DFT results

[HSEsol] RuSi2 [I4/mcm]: lowest optical phonon at the zone centre (negative if imaginary) = 68.63 cm⁻¹
[DFT-r2SCAN] TaZr2SiC4 [P3m1], +3% biaxial strain in the (11-20) plane: lattice constant a = 3.465 Å, lattice constant c = 11.73 Å, density = 6.144 g/cm³, mean distance to the nearest neighbour = 2.063 Å, shortest distance from C to its first shell of neighbours = 2.001 Å, longest distance from C to its first shell of neighbours = 2.243 Å
[DFT-r2SCAN] Ba4PoTe3 [Pm-3m], +0.8% biaxial strain in the (001) plane: lowest optical phonon at the zone centre (negative if imaginary) = 38.23 cm⁻¹, mean electronic relative permittivity = 5.432, long-wavelength refractive index (mean over directions) = 2.331
[DFT-PBEsol] K2HfF4BrCl [Cm]: bulk modulus = 15 GPa
[r2SCAN+rVV10] Sn2P2Te5 [P-3m1]: volume = 28.3 Å³ per atom
[v2-sregTM] Zn3Cd3S2Se4 [Cm]: calculated smallest direct gap = 1.298 eV
[RPA@r2SCAN] silver bismuth sulfide [P-4m2]: formation energy = -0.18 eV per atom [observed: AgBiS2 (phase not stated): formation enthalpy = -118.6 kJ/mol, or -0.3073 eV/atom (298 K, EMF)]
[PBEsol+SOC] AgCoHf4 [P4/mmm]: calculated band gap = 0.00 eV
[mBJ] yttrium(III) selenide [C2/m], -1.5% biaxial strain in the (001) plane: calculated smallest direct gap = 2.314 eV
[DFT (LDA)] Na2Rb2SeTe [P4mm]: volume = 31.5 Å³ per atom
[DFT-PBEsol] SrPdRhGe2 [I-4m2]: volume = 18.9 Å³ per atom
[HSE12] chalcopyrite CuBSe2 [I-42d], +0.5% biaxial strain in the (001) plane: calculated band gap = 2.68 eV